Ba3Sc2O5F2 (space group I4/mmm), at 300 K
functional: DFT-r2SCAN
κ_L: 3.6 W m-1 K-1
lattice thermal conductivity without isotope scattering: 3.6 W m-1 K-1
phonon thermal conductivity for a grain size of 100 nm: 2.7 W m-1 K-1
thermal diffusivity α (lattice only): 1.6 mm²/s
constant-volume volumetric heat capacity ρc_v: 2.23 MJ/(m³ K)
heat-capacity-weighted anharmonic phonon linewidth as a percentage of frequency: 3.4

Sr3Al3Ge2SbO14 (space group P321)
functional: DFT-r2SCAN
high-frequency dielectric constant: 3.06
ionic dielectric constant ε_ion: 7.46
refractive index: 1.75
optical anisotropy Δn: 0.011
sub-gap reflectivity R: 0.074
clamped-ion polarisability: 29.3 Å³ per formula unit

Li2Mn(SO4)2 (space group P21/c)
functional: r2SCAN+U
energy above the hull (EAH): 0.0 meV/atom
density ρ: 2.75 g/cm³

In2S3 (space group Cm)
functional: r2SCAN+rVV10 and r2SCAN
frequency of the most intense Raman mode: 148 cm-1
integrated intensity of the strongest Raman line as a percentage of the total: 35
Raman efficiency of the strongest peak: 3600 ×10⁻⁹ per cm per sr
spectrally integrated Raman efficiency (all bands): 10000 ×10⁻⁹ per cm per sr
⟨ε_∞⟩: 6.85
experimental value: In2S3 (I41/amd): electronic permittivity = 6.5

AgCNH2S2 (space group I-42d), electrons
functional: HSE06 with spin–orbit coupling
absolute Seebeck coefficient S(T = 600 K) at doping level N = 1e+18 cm⁻³: -600 uV/K
absolute Seebeck coefficient S(T = 600 K) at doping level N = 1e+19 cm⁻³: -403 uV/K
absolute Seebeck coefficient S(T = 600 K) at doping level N = 1e+20 cm⁻³: -212 uV/K
absolute Seebeck coefficient S(T = 600 K) at doping level N = 1e+21 cm⁻³: -57 uV/K

ScAlWO6 (space group P-31c), at a temperature of 300 K
functional: DFT-r2SCAN
cubic anharmonicity of the forces at classical thermal amplitudes as a percentage of the harmonic term: 14
% of heat-carrying phonon scattering from 4ph processes: 4
percentage of lattice thermal conductivity from wave-like tunnelling: 7

Li3SmBi2 (space group P-3m1)
functional: DFT-HSE06
undoped Seebeck coefficient at room temperature: -2 uV/K
undoped Seebeck coefficient at 600 K: -3 uV/K
undoped Seebeck coefficient at 900 K: -5 uV/K

NaHoSe2 (space group R-3m), electrons
functional: DFT-HSE06
absolute Seebeck coefficient S(T = 600 K) at doping level N = 1e+18 cm⁻³: -611 uV/K
absolute Seebeck coefficient S(T = 600 K) at doping level N = 1e+19 cm⁻³: -413 uV/K
absolute Seebeck coefficient S(T = 600 K) at doping level N = 1e+20 cm⁻³: -222 uV/K
absolute Seebeck coefficient S(T = 600 K) at doping level N = 1e+21 cm⁻³: -76 uV/K

Y3In5O12 (space group Ia-3d)
functional: DFT-r2SCAN
per-axis rms displacement of Y atoms from equilibrium at 298 K: 0.075 Å
per-axis rms displacement of In atoms from equilibrium at 298 K: 0.074 Å
per-axis rms displacement of O atoms from equilibrium at 298 K: 0.089 Å

Sr3Ca2Si2N6 (space group C2/c), holes
functional: HSE06 with spin–orbit coupling
absolute Seebeck coefficient S(T = 300 K) at doping level N = 1e+18 cm⁻³: 560 uV/K
absolute Seebeck coefficient S(T = 300 K) at doping level N = 1e+19 cm⁻³: 363 uV/K
absolute Seebeck coefficient S(T = 300 K) at doping level N = 1e+20 cm⁻³: 175 uV/K
absolute Seebeck coefficient S(T = 300 K) at doping level N = 1e+21 cm⁻³: 60 uV/K

SmAu2Si2 (space group I4/mmm)
functional: DFT-r2SCAN
superconducting transition temperature for μ* = 0.10 without 4f moments: 0.25 K
superconducting transition temperature for μ* = 0.16 without 4f moments: 0.00 K

LaCu4P3 (space group P4/nmm)
functional: DFT-r2SCAN
shortest P–P distance: 2.28 Å
shortest Cu–P distance: 2.38 Å
shortest La–P distance: 3.05 Å